Simulation summary

Crystal; Space group; Theory; Result
Cs2(NH3)H2; #8; r²SCAN+SOC; r2SCAN+SOC band gap 3.29 eV
Hf4ZnAlC2; P-6m2; r²SCAN; "ε2 at 3 eV excluding the intraband (Drude) term 11; ε2 at 5 eV excluding the intraband (Drude) term 7.7"